First-principles data

According to rev-vdW-DF2, a subsurface O interstitial in RuAl(110) (Al/Ru termination) (the most weakly bound atom of an adsorbed layer of 5.3 O atoms/nm² (4 per cell), with the others left on the surface, most stable site 2.15 to 4.3 Å deep) has a largest O-induced displacement of a host atom (all O atoms in the cell combined) of 0.54 angstrom and an O-induced host strain energy (supercell total for all O atoms) of 1.80 eV.
At the rev-vdW-DF2 level, S absorbed interstitially just under the (111) surface of Pd (1.7 S atoms/nm², most stable site 2.15 to 4.3 Å deep) shows a maximum host-atom displacement Δr_max of 0.39 angstrom and an E_strain(host) of 1.49 eV.